DFT results

[r²SCAN] near-interfacial V_O defect with one S atom added, a-HfO2 on a-In2O3, 0.0 Å from interface 1 on the amorphous HfO2 side (remark: one site in one model; one charge is only metastable; the glass itself may hold the carrier; the defect moves or rebonds away from this site; includes a wider rearrangement of the stack; an unsure charge correction; its depth differs with its charge; the same calculation in HSE06 missed its lab check): (+6/+5) charge transition level above the a-In2O3 VBM = 1.71 eV, (+5/+4) charge transition level above the a-In2O3 VBM = -0.07 eV